r²SCAN predicts that orthorhombic lanthanum indium germanide (La₆InGe₂) in Immm has an indium 5p occupation number per atom of 2.2, an In 5p-band center vs. EF (occupied states) of -1.21 eV, a germanium 4s occupation number per atom of 1.3, a Ge 4s-band center vs. EF (occupied states) of -8.08 eV, a germanium 4p occupation number per atom of 2.8 and a Ge 4p-band center vs. EF (occupied states) of -2.06 eV.
r²SCAN+rVV10 predicts that rhombohedral La₃Rb₄S₈Sb in R3̄m has a rubidium 4p occupation number per atom of 6.0, a rubidium 4p band centre (filled states only, valence band top at zero) of -10.44 eV, a lanthanum 5d occupation number per atom of 1.7, a lanthanum 4f occupation number per atom of 0.2, a lanthanum 4f band centre (filled states only, valence band top at zero) of -1.15 eV and an antimony 5s occupation number per atom of 1.9.